* palladium monosilicide in No. 62, MnP-type structure, axes b < a < c, in tension along [001], other stresses relaxed: DFT-r2SCAN d(Pd–Si) of the most stretched bond at tensile strain ε = 0% 2.528 Å, d(Pd–Si) of the most stretched bond at tensile strain ε = 1% 2.540 Å, d(Pd–Si) of the most stretched bond at tensile strain ε = 2.5% 2.556 Å, d(Pd–Si) of the most stretched bond at tensile strain ε = 5% 2.585 Å, d(Pd–Si) of the most stretched bond at tensile strain ε = 7.5% 2.619 Å, d(Pd–Si) of the most stretched bond at tensile strain ε = 10% 2.656 Å